Calculated properties

SevenNet-l3i5 (machine-learned potential) run on AgCu2HfSe4 in I-42m, #121 finished: Hill-averaged shear modulus GH = 12.65 GPa, Young's modulus E in the Hill approximation = 35.24 GPa, second-order elastic constant C11 = 62.06 GPa, second-order elastic constant C12 = 47.25 GPa, second-order elastic constant C13 = 50.89 GPa, second-order elastic constant C33 = 73.19 GPa
PET-OMat-S (machine-learned potential) run on InVF6 in Fm-3m finished: Hill-averaged shear modulus GH = 39.72 GPa, Young's modulus E in the Hill approximation = 104.1 GPa, second-order elastic constant C11 = 233.5 GPa, second-order elastic constant C12 = 20.32 GPa, second-order elastic constant C44 = 17.51 GPa, Poisson's ratio νH in the Hill approximation = 0.310